With r2SCAN meta-GGA, we obtain for F2 La1 Lu1 S2 in No. 12 (remark: doubtful: the cell and its end members may not have kept one structure) an alloy formation enthalpy from the P63/mmc parent compounds LaSF and LuSF of 24.88 meV atom⁻¹.